- rock-salt YBi: PBE highest zone-centre vibration of the computed cell 142.7 cm⁻¹
- Cu₃La₂AlO₆ [C2/m, #12]: SevenNet-l3i5 (machine-learned potential) highest zone-centre vibration of the computed cell 670.4 cm⁻¹